DFT results

When the recoil ejection of N from the surface of initially bare Mo(110), then modified (added N: 3.6 per nm²) (kick along the outward normal to the N atom, which has 3 N-Mo bonds to the surface and is outermost, 0.84 nm² cell at 0 K, one trajectory after a recoil of 7.295 eV) is calculated with r2SCAN molecular dynamics, the greatest force pulling the N back is 6.01 eV/Å, the rise of the N at the greatest force is 0.80 Å, the angle of its flight from the normal (as the N comes clear) is 1 degrees, the kinetic energy of its lateral motion (as the N comes clear) is 0.00 eV, the kinetic energy of the slab (as the N comes clear) is 0.17 eV and the largest displacement in the slab (as the N comes clear) is 0.15 Å.